r2SCAN gives ZrVP (zirconium vanadium phosphide) (space group No. 62) a density of 6.27 g/cm³, a formation energy with respect to competing phases of -120 meV atom⁻¹, a cohesive energy (E_coh) of 5.80 eV per atom and an electronic density of states at the Fermi level N(EF) of 0.44 per eV per atom.
r2SCAN+rVV10 gives Ra2CaBr6 (space group P-62m) a volume of 32.2 Å³ per atom.